Calculated properties

Ga_{Al} in CaCu₂Al₂ (I4/mmm) (1/10 substitution) was studied in HISS, where its density of states within about 0.4 eV of the Fermi level equals 0.369 states/eV per atom.
LaNi₉In₂(1 0 0) (P4/mbm) (d_slab = 4.1 Å) was studied in PBEsol+DMFT, where its largest lasting moment of a d shell in the paramagnet equals 0.325 μB, its largest instantaneous moment of a d shell equals 1.019 μB and its mass enhancement of the quasiparticles equals 2.317.
Within r2SCAN+SOC, YPt₂Pd₃(0001) (R3̄m) (d_slab = 7.0 Å) is found to have a work function of 4.21 eV.
Within HISS, Cu₂Ni₃Sn₂(0 1 0) (Cm) (d_slab = 3.9 Å) (remark: doubtful: it includes the strain energy of another functional's geometry) is found to have a surface energy of 1.17 J/m².
Within HSE06, a neutral B vacancy in YB (Cmcm) (36-atom cell) is found to have a density of states within about 0.4 eV of the Fermi level of 0.513 states/eV per atom.
SrHSBr(112̄0) (P6₃mc) (d_slab = 4.7 Å) was studied in PBEsol, where its ionization potential equals 6.32 eV.
Within HSE06, Zr_{Hf} (14-fold site) in Hf₅Fe₂Au (I4/mcm) (1/20 substitution) is found to have a density of states within about 0.4 eV of the Fermi level of 0.614 states/eV per atom.
Within PBEsol, ScTiO (P4/nmm) is found to have a density of states within about 0.4 eV of the Fermi level of 0.816 states/eV per atom.
Neutral Oᵢ in Cs₂LaLuS₄ (P3̄m1) (32-atom cell, μi = μi(pure element)) was studied in r²SCAN, where its formation energy equals -0.85 eV.
Within vdW-DF2, Al_{Zn} (site 2 of 4) in HgZn₂SSe₂ (Pm) (1/8 substitution) is found to have a substitution energy of -0.21 eV.
Neutral Hᵢ in Mg₆Y₂Zr (P6/mmm) (27-atom cell, μi = μi(pure element)) was studied in r²SCAN, where its formation energy equals -0.70 eV.
Within r²SCAN, Co₃Ni₂Ag(112̄0) (P6̄m2) (d_slab = 3.8 Å) is found to have a net magnetic moment of 1.26 μB per atom.